Computed values

We ran DFT (r2SCAN) on a Zn atom (bonded to 4 O; 3.72 Å from the defect) at an O vacancy holding one H (charge -1; as H on metal; the missing O was bonded to 2 In and 1 Ga; nearest metals Zn at 1.7 Å, In at 2.0 Å, In at 2.5 Å, Zn at 3.0 Å and Ga at 3.5 Å) in amorphous InGaZnO4 (cooled at 270 K/ps) (remark: not checked against measurements; a learned potential made the glass; it may ionize in a larger cell; metals trap two of the electrons, and in HSE06 such forms are almost never as stable as charge +1; without the cell's charged background, about 0.2 eV higher per unit of positive charge; with the core hole its sign may differ) and found that its Zn 1s BE shift (initial state only) vs. mean Zn BE of the defect-free film is 0.28 eV and its initial-state contribution to the Zn 1s binding energy shift, referenced to the same atom with no defect present is -0.06 eV.